Calculated properties

With AM05, we obtain for orthorhombic ordered NbAs0.5P0.5 (Imm2, orthorhombic) ((001)-plane biaxial strain: +2%) an average volume per atom of 16.7 Å3/atom.
Calculations on tetragonal FePtNi3 (I4mm, tetragonal) ((001)-plane biaxial strain: +2%) with PBEsol yield a magnetic moment of 1.01 μ_B/atom.
With LDA, we obtain for monoclinic ordered NbAs0.25P0.75 (Cc, monoclinic) (Cc configuration, 38% heteroatomic pairs) (remark: doubtful: it includes the strain energy of another functional's geometry) an energy per atom referenced to the C2 atomic arrangement of -5.921 meV/atom.
With PBEsol, we obtain for PtNiGeSi (Pm) (-1% biaxial strain in the (100) plane) an average volume per atom of 13.8 Å3/atom.
Calculations on trigonal ordered Hg0.5Zn0.5S (P3m1, trigonal) with PBE yield a me* of 0.06 m₀.
With PET-OMat-S (machine-learned potential), we obtain for orthorhombic In3Al2As2Sb3 (Imm2, orthorhombic) an average volume per atom of 31.1 Å3/atom.
With HSE06@PBE, we obtain for a two-dimensional (2D) nanosheet of WTe2 (tungsten ditelluride) (uniaxial strain of +1.6% in the sheet plane, transverse to the shortest primitive vector) a calculated smallest valence-to-conduction band gap at the same k-point of 1.567 eV.
With HSE06@PBE, we obtain for monoclinic Bi2Sb2Se3Te3 (Cm, monoclinic) (P = 1.5 GPa) a calculated band gap of 0.40 eV.
Calculations on Zr3Si3N8 (Pm) with PET-MAD-S 1.6 (machine-learned potential) yield a min. optical phonon freq. at Γ (imag. as negative) of 64.88 cm-1.
Calculations on Mo3ReS8 (Pmm2) (+3% uniaxial strain along [100]) with GFN1-xTB (tight binding) (remark: doubtful: it relaxed to a cell whose proportions differ from the given one's by over 8%) yield an average volume per atom of 18.0 Å3/atom.
With PBEsol, we obtain for rhombohedral PbMgSSe (R3m, rhombohedral) a calculated smallest valence-to-conduction band gap at the same k-point of 1.046 eV.
Calculations on rhombohedral ordered Sc0.5In0.5N (R-3m, rhombohedral) (-4.5% strain applied along the [0001] axis) with RPBE (remark: without LO-TO splitting) yield a top zone-centre optical mode of 567 cm-1.
Calculations on TaSnS2Se2 (P3m1) (-2.4% biaxial strain in the (0001) plane) with PBE+D3(BJ) yield a near-Fermi-level density of states (DOS, window half-width ≈ 0.2 eV) of 0.298 states/eV per atom and a mean biaxial stress (tension positive) of -4.215 GPa.
With GFN1-xTB (tight binding), we obtain for cubic Ti4GeC3 (P-43m, cubic) a Voigt–Reuss–Hill shear modulus of 20.28 GPa, an isotropic Young's modulus in the Voigt–Reuss–Hill (VRH) scheme of 57.22 GPa, an elastic tensor component C11 of 131.1 GPa, an elastic tensor component C12 of 95.30 GPa and an elastic tensor component C44 of 22.03 GPa.
With r2SCAN, we obtain for cubic ScNiBi (F-43m, cubic) (same cell size and shape as ScNiSb) (remark: doubtful: the gap is so narrow that the bands may be inverted) a me* of 0.74 m₀.
Calculations on rhombohedral HfGe4SiN8 (R3m, rhombohedral) ((10-10) plane strained biaxially by +1.6%, remaining dimensions unchanged) with HSE06@PBE yield a calculated band gap of 2.73 eV.